[PET-OMat-S (machine-learned potential)] orthorhombic PbMg₂ZnTe₄ [Pmm2, #25]: volume = 36.2 Å³/atom
[HSE06] tetragonal AgCu₃Ga₃ [I4mm, #107]: volume = 14.6 Å³/atom
[MACE-MPA-0 (machine-learned potential)] Ca2Zn3S3Te2 [R3m]: volume = 28.7 Å³/atom
[r²SCAN] trigonal SiGe [P3m1, #156]: volume = 21.3 Å³/atom
[r2SCANh] orthorhombic CdMg₄SeTe₄ [Imm2, #44]: volume = 32.4 Å³/atom
[r2SCANh] rhombohedral ErAlB₂O₆ [R3̄, #148]: volume = 9.6 Å³/atom
[LDA] tetragonal Na₂AlH₅ [P4/mmm, #123]: volume = 11.3 Å³/atom
[PET-OMat-S (machine-learned potential)] orthorhombic BaYGe₂ [Cmcm, #63]: volume = 28.2 Å³/atom
[r²SCAN] orthorhombic La₃FeAl₂O₉ [Cmmm, #65], -0.8% axial strain in the [010] direction: volume = 11.2 Å³/atom
[SevenNet-0 (machine-learned potential)] rhombohedral GaSc₇N₈ [R3̄m, #166]: volume = 11.2 Å³/atom
[HSE06] rhombohedral CdHg₂Zn₂S₅ [R3m, #160], at a pressure of 4 GPa: volume = 22.1 Å³/atom
[r²SCAN] orthorhombic SrCu₂SiSe₄ [I222, #23]: volume = 23.6 Å³/atom